Computed values

Q: What does M06-SX give for trigonal ScGaAlN3 (scandium gallium aluminum nitride) (No. 156) (-0.5% uniaxial strain along [1-100])?
A: The theoretical electronic band gap is 2.85 eV.

Task: estimate the DD-r2SCANH result for β-beryllium monoxide.
Answer: theoretical electronic band gap 11.30 eV
As measured, BeO (P63mc) has a band gap of 10.59 eV (ground-state structure, not zinc-blende).